Crystal  Theory  Remark  Result
amorphous Fe–Nb–Co–P alloy (69 at.% Fe, 12 at.% Nb, 5 at.% Co and 14 at.% P)  r2SCAN  a learned potential made the glass  gravimetric density 7.544 g cm⁻³; mean coordination number 12.48; average bond length 2.620 Å; formation energy per atom (E_form) -0.080 eV atom⁻¹
a-Hf-Si-Al-O-N (cation ratio Hf:Si:Al = 67:28:5, N/(N+O) = 0.5)  r2SCAN+rVV10  a learned potential made the glass  specific mass 7.84 g cm⁻³
amorphous Co–Nb–W alloy (69 at.% Co, 17 at.% Nb and 14 at.% W)  r2SCAN  a learned potential made the glass  gravimetric density 10.740 g cm⁻³; mean coordination number 12.485; average bond length 2.631 Å; formation energy per atom (E_form) 0.153 eV atom⁻¹
amorphous W50B40Si10  r2SCAN  a learned potential made the glass  specific mass 13.9 g cm⁻³
amorphous Sb28Se52Te20  r2SCAN+rVV10  a learned potential made the glass  specific mass 5.34 g cm⁻³
a-Hf0.6Al0.16Zr0.16La0.08Ox  r2SCAN+rVV10  a learned potential made the glass  specific mass 7.71 g cm⁻³
amorphous Ni–P alloy (76 at.% Ni and 24 at.% P)  r2SCAN  a learned potential made the glass  specific mass 7.99 g cm⁻³
amorphous Co–B alloy (82 at.% Co and 18 at.% B)  r2SCAN  a learned potential made the glass  specific mass 8.42 g cm⁻³